Crystal; Case; Theory; Remark; Restoring force on HfCl4 at 29.04 fs [eV/Å]; Restoring force on HfCl4 at 59.04 fs [eV/Å]; Restoring force on HfCl4 at 95.04 fs [eV/Å]; Restoring force on HfCl4 at 131.04 fs [eV/Å]; Restoring force on HfCl4 at 167.04 fs [eV/Å]; Restoring force on HfCl4 at 206.04 fs [eV/Å]
initially bare amorphous HfO2, then modified (O replaced by 2 Cl: 7.5 per nm²); recoil ejection of HfCl4 from the surface, kick along the outward normal to the group HfCl4 as a whole with ligands that it shared with its neighbours, which has 2 Hf-Cl and 1 Cl-Hf bonds to the surface and whose Hf lies 1.39 Å below the highest atom, 1.19 nm² cell at 0 K, one trajectory after a recoil of 5.693 eV; r2SCAN molecular dynamics; a learned potential made the glass; 2.17; 1.64; 0.72; 0.56; 0.68; 0.67